DFT results

When a neutral aluminum vacancy defect (Vac_{Al}) (next to 12 Al) in Al7Ta [Fm-3m] (supercell size: 64 atoms) is calculated with HSEsol, the N(E) within ~0.4 eV of EF is 0.522 states/eV per atom.
We ran r2SCAN meta-GGA on a neutral silicon vacancy defect (Vac_{Si}) (site 2 of 3) in Ca2Pt3Si4Ti [P-4m2] (supercell size: 40 atoms) and found that its N(E) within ~0.4 eV of EF is 0.477 states/eV per atom.
We ran HISS on a neutral bismuth antisite on the titanium site (Bi_{Ti}) (14-fold site) in BiTi3 [C2] (supercell size: 32 atoms) and found that its N(E) within ~0.4 eV of EF is 0.522 states/eV per atom.
We ran GAM on a neutral tantalum vacancy defect (Vac_{Ta}) (site 2 of 2) in C6NbTa2W3 [Cm] (supercell size: 24 atoms) and found that its N(E) within ~0.4 eV of EF is 0.470 states/eV per atom.
We ran r²SCAN+SOC on MgIr2Sn2 [P2/c] and found that its N(E) within ~0.4 eV of EF is 0.380 states/eV per atom.
We ran vdW-DF3-opt2 on Bi4CaY3 [P2/c] and found that its N(E) within ~0.4 eV of EF is 0.433 states/eV per atom.
We ran GGA-PBEsol on Cd2PTi6 [P-62m] and found that its N(E) within ~0.4 eV of EF is 1.355 states/eV per atom.
When a substitutional lead impurity at the indium site (Pb_{In}) (next to 6 Cu) in CoCuIn2 [P6/mmm] (substituted fraction x = 1/18) is calculated with r²SCAN+rVV10, the N(E) within ~0.4 eV of EF is 0.377 states/eV per atom, the spin polarisation of the electronic states near the Fermi level is -23.34 %, the net spin magnetisation per cell is 13.16 μ_B and the maximum atom-resolved spin moment is 1.642 μ_B.
We ran rMS-RPBEl on a substitutional zirconium impurity at the molybdenum site (Zr_{Mo}) in γ-CMo (substituted fraction x = 1/18) and found that its N(E) within ~0.4 eV of EF is 0.297 states/eV per atom.
When a neutral titanium vacancy defect (Va_{Ti}) (site 3 of 3) in Ge2Si2Ti3V [Pmmm] (supercell size: 32 atoms) is calculated with HSE06 hybrid DFT, the N(E) within ~0.4 eV of EF is 0.417 states/eV per atom.
We ran r2SCAN meta-GGA on Ag3RhZn4 [P4/mmm] and found that its N(E) within ~0.4 eV of EF is 0.244 states/eV per atom.
When a substitutional lanthanum impurity at the yttrium site (La_{Y}) in Ni3Si2Y [P63/mmc] (25% La doping) is calculated with vdW-DF3-opt1, the N(E) within ~0.4 eV of EF is 0.594 states/eV per atom.
We ran HSE06 hybrid DFT on Sc substituting for Hf in HfNiCuIn [F-43m] (1 in 8) (remark: doubtful: the average over energy may be far from the value at the Fermi level itself, and can even change the other way) and found that its N(E) within ~0.4 eV of EF is 0.304 states/eV per atom.
When a neutral indium vacancy defect (Vac_{In}) in AuInSn [P63mc] (supercell size: 24 atoms) is calculated with r²SCAN+SOC, the N(E) within ~0.4 eV of EF is 0.393 states/eV per atom.
When Cu [C2/m] is calculated with GGA-PBEsol, the N(E) within ~0.4 eV of EF is 0.285 states/eV per atom.
We ran rev-vdW-DF2 on C6Nb3Si2W [P3m1] and found that its N(E) within ~0.4 eV of EF is 0.454 states/eV per atom.
We ran HISS on a substitutional bromine impurity at the sulfur site (Br_{S}) in 1T-NbS2 (substituted fraction x = 1/18) and found that its N(E) within ~0.4 eV of EF is 0.295 states/eV per atom.
We ran r²SCAN+D3(BJ) on a substitutional nitrogen impurity at the oxygen site (N_{O}) in Bi2IO4Yb [P4/mmm] (substituted fraction x = 1/16) and found that its N(E) within ~0.4 eV of EF is 1.276 states/eV per atom.
We ran HSE06 hybrid DFT on a neutral yttrium antisite on the gallium site (Y_{Ga}) (site 3 of 3) in AlGa3Y4 [Pmm2] (supercell size: 32 atoms) and found that its N(E) within ~0.4 eV of EF is 0.628 states/eV per atom.
We ran GGA-PBEsol on a substitutional cadmium impurity at the molybdenum site (Cd_{Mo}) in A15 IrMo3 (substituted fraction x = 1/24) and found that its N(E) within ~0.4 eV of EF is 0.985 states/eV per atom.
When a substitutional selenium impurity at the carbon site (Se_{C}) in AlCTi2 MAX phase [P63/mmc] (substituted fraction x = 1/8) is calculated with r²SCAN+SOC, the N(E) within ~0.4 eV of EF is 0.426 states/eV per atom.
When CaN4Sr [C2] is calculated with optB86b-vdW, the N(E) within ~0.4 eV of EF is 0.466 states/eV per atom.
We ran r2SCAN meta-GGA on Cm3CdO4 [Pm-3m] (remark: not the ground state; doubtful) and found that its N(E) within ~0.4 eV of EF is 0.443 states/eV per atom and its spin polarisation of the electronic states near the Fermi level is -32.71 %.
We ran HSE06 hybrid DFT on a substitutional platinum impurity at the nickel site (Pt_{Ni}) in CuNiZnZr [F-43m] (substituted fraction x = 1/8) and found that its N(E) within ~0.4 eV of EF is 0.559 states/eV per atom.
We ran r²SCAN+SOC on a substitutional vanadium impurity at the tin site in IrSn [P-3m1] (substituted fraction x = 1/18) and found that its N(E) within ~0.4 eV of EF is 0.446 states/eV per atom.
When a neutral Ta-on-Nb antisite in TaNbW6 [Cmmm] (32-atom cell) is calculated with vdW-DF3-opt2, the N(E) within ~0.4 eV of EF is 0.426 states/eV per atom.
When a substitutional cadmium impurity at the silver site (Cd_{Ag}) (site 1 of 3) in Ag4AlBa2Ga3 [C222] (substituted fraction x = 1/12) is calculated with r2SCAN meta-GGA, the N(E) within ~0.4 eV of EF is 0.539 states/eV per atom.
When a neutral interstitial carbon atom (C_{i}) in InRu3Zr2 [P4/mmm] (supercell size: 24 atoms) is calculated with r2SCAN meta-GGA, the N(E) within ~0.4 eV of EF is 0.346 states/eV per atom.
When a substitutional bromine impurity at the iodine site (Br_{I}) in I6Na2Tc [R-3] (substituted fraction x = 1/24) is calculated with HSE06 hybrid DFT (remark: doubtful: the cells may be in different spin or electronic states, so their differences needn't come from the stated change), the N(E) within ~0.4 eV of EF is 0.458 states/eV per atom.
When Na substituting for Sr (13-fold site) in Ba5Sr5Mg2 [C2/m] (1 in 15) is calculated with GGA-PBEsol, the N(E) within ~0.4 eV of EF is 1.386 states/eV per atom.
We ran AM05 on MoPt2-type Pt2W and found that its N(E) within ~0.4 eV of EF is 0.530 states/eV per atom.
We ran GGA-PBEsol on a substitutional gallium impurity at the germanium site (Ga_{Ge}) in AsCuGeS [R3m] (substituted fraction x = 1/13) and found that its N(E) within ~0.4 eV of EF is 0.149 states/eV per atom.